DFT results

* a-Si0.9Mg0.1O1.9/indium antimonide gate stack: r2SCAN (remark: a learned potential made the glass; this method failed its lab check) insulator density 2.335 g/cm³, insulator's optical permittivity 2.215